Computed values

[r2SCAN+rVV10] SiO2(101) (α-cristobalite, single SiOH: 4.9 nm⁻²), surface O atom (bonded to Si, and to Ru of the adsorbate; 0.2 Å below the adsorbate-free surface's top heavy atom) beside the adsorbed product of the step O-Ru(C5H5)* + H2 → O-RuH* + CpH (earlier: RuCp2 binds at O-H and loses Cp as CpH), 0.61 nm⁻² coverage (remark: the product may have lower forms): r(O-Si) = 1.60 angstrom, interatomic distance of the O-Ru bond (substrate to adsorbate) = 2.04 angstrom